bare alpha-Al₂O₃ (1-102), O atom (in C2H3O2; bonded to C, and to Al of the surface; accepting an H bond from O; one of 2 alike) of reacted acetic acid (split into C2H3O2 (on Al) and H (on O)), coverage 0.82 per nm²
functional: r2SCAN+rVV10
remark: other products may be lower
O–C bond length: 1.28 angstrom
bond length between adsorbate O and surface Al: 1.89 angstrom
H-to-acceptor distance in the hydrogen bond received from oxygen: 2.07 angstrom
height above the topmost non-hydrogen atom of the adsorbate-free surface: 1.5 angstrom

hydroxyl-covered monoclinic ZrO₂(-111) with a bridging OH density of 4.5 × 10¹⁴ cm⁻², O atom (in C12H10Co2O6; bonded to C, and to Zr of the surface) of reacted dicobalt hexacarbonyl tert-butylacetylene (rearranged), coverage 0.75 per nm²
functional: r2SCAN+rVV10
remark: other products may be lower
O–C bond length: 1.24 angstrom
bond length between adsorbate O and surface Zr: 2.20 angstrom
height above the topmost non-hydrogen atom of the adsorbate-free surface: 0.8 angstrom

adsorbate-free Ru (0001) facet, O atom (bonded to C) of intact adsorbed COS, coverage 0.99 per nm²
functional: r2SCAN+rVV10
remark: at best metastable, as a reacted form is lower
O–C bond length: 1.15 angstrom
height above the topmost non-hydrogen atom of the adsorbate-free surface: 3.4 angstrom

bare β-Ga₂O₃ (010) surface, O atom (in CHO2; bonded to C, and to Ga of the surface; one of 2 alike) of reacted HCOOH (split into CHO2 (on Ga) and H (on O)), coverage 0.73 per nm²
functional: r2SCAN+rVV10
remark: the surface is metastable, as it has a lower form; other products may be lower
O–C bond length: 1.25 angstrom
bond length between adsorbate O and surface Ga: 1.94 angstrom
height above the topmost non-hydrogen atom of the adsorbate-free surface: 1.6 angstrom

bare Cu2O(111), O atom (bonded to C, and to Cu of the surface; accepting an H bond from O) of intact adsorbed acetylacetone (enol), coverage 0.81 per nm²
functional: r2SCAN+rVV10
remark: another termination may be more stable; the surface is metastable, as it has a lower form; includes a rearrangement of the slab
O–C bond length: 1.27 angstrom
bond length between adsorbate O and surface Cu: 1.85 angstrom
H-to-acceptor distance in the hydrogen bond received from oxygen: 2.17 angstrom
height above the topmost non-hydrogen atom of the adsorbate-free surface: 1.1 angstrom

hydroxylated hexagonal La₂O₃(0001) (10.0 OH/nm²), O atom (in CHO2; bonded to C, and to La of the surface; accepting an H bond from O) of the adsorbed product of the step OH* + HCOOH → O2CH* + H2O, coverage 0.83 per nm²
functional: r2SCAN+rVV10
remark: one of several forms of this termination; the surface is metastable, as it has a lower form; the product may have lower forms
O–C bond length: 1.24 angstrom
bond length between adsorbate O and surface La: 2.76 angstrom
H-to-acceptor distance in the hydrogen bond received from oxygen: 2.13 angstrom
height above the topmost non-hydrogen atom of the adsorbate-free surface: 1.0 angstrom

bare m-HfO₂(001) surface, O atom (bonded to C and Si; one of 2 alike) of intact adsorbed Si(OEt)4, coverage 0.95 per nm²
functional: r2SCAN+rVV10
remark: the surface is metastable, as it has a lower form; partly dissociated, with a bond stretched by over 18%; at best metastable, as a reacted form is lower
O–C bond length: 1.43 angstrom
O–Si bond length: 1.63 angstrom
height above the topmost non-hydrogen atom of the adsorbate-free surface: 2.4 angstrom

(0001) surface of β-Si₃N₄ with OH and NH coverages of 6.0 and 6.0 nm⁻², O atom (bonded to C and Al; accepting 2 H bonds from O) of intact adsorbed AlMe2(OiPr), coverage 0.67 per nm²
functional: r2SCAN+rVV10
remark: the surface is metastable, as it has a lower form
O–C bond length: 1.45 angstrom
O–Al bond length: 1.82 angstrom
shortest H-bond length H···A (accepted from O): 1.68 angstrom
height above the topmost non-hydrogen atom of the adsorbate-free surface: 1.4 angstrom

(101) face of alpha-cristobalite SiO₂ with 2.4 O-bound trimethylsilyl groups and 2.4 OH groups per square nanometre, O atom (in a molecule with no bond to the surface; bonded to C and Si; one of 3 alike) of intact adsorbed (3-aminopropyl)triethoxysilane, coverage 0.61 per nm²
functional: r2SCAN+rVV10
remark: one of several forms of this termination
O–C bond length: 1.43 angstrom
O–Si bond length: 1.64 angstrom
height above the topmost non-hydrogen atom of the adsorbate-free surface: 2.3 angstrom

4H-SiC, pair made of oxygen at an interstitial site and silicon-site aluminum, 4H polytype, charge +1, Cs symmetry
functional: RPBE at r2SCAN's lattice
length of the defect's O-C bond: 1.339 angstrom
length of the defect's Al-O bond: 1.914 angstrom